Calculated properties

According to r²SCAN, Ta3Nb3Ir2 in R32 has a magnitude of e²qQ/h at the Nb site of 60.4 MHz and a frequency of the uppermost Nb NQR line of 10.1 MHz.
At the r²SCAN level, Bi2O12Sm2Ti3 in I4/mmm, #139 shows a V_zz(Bi) of -27.0 ×10²¹ V/m², a quadrupole asymmetry parameter for bismuth of 0.00, a magnitude of e²qQ/h at the Bi site of 275 MHz and a frequency of the uppermost Bi NQR line of 45.8 MHz.